crystal  space group  theory  result
LaHg  R-3m  PBEsol  average DOS within approximately ±0.4 eV of the Fermi level 1.118 states/eV per atom; Voigt–Reuss–Hill shear modulus 16.25 GPa; Young's modulus (Voigt–Reuss–Hill average) 44.63 GPa; C$_{11}$ 87.87 GPa; C$_{12}$ 47.26 GPa; C$_{13}$ 40.09 GPa
TiMo$_2$B$_6$  R$\bar{3}$m, No. 166  r²SCAN  average DOS within approximately ±0.4 eV of the Fermi level 0.381 states/eV per atom
Ru$_3$OsAl$_4$  Im$\bar{3}$m, No. 229  LAK  average DOS within approximately ±0.4 eV of the Fermi level 0.715 states/eV per atom; energy of mixing ΔE$_{mix}$ (reference states: OsAl and RuAl, both in space group Pm$\bar{3}$m) 0.393 meV per atom
rock-salt NbC  Fm-3m  PBE  average DOS within approximately ±0.4 eV of the Fermi level 0.365 states/eV per atom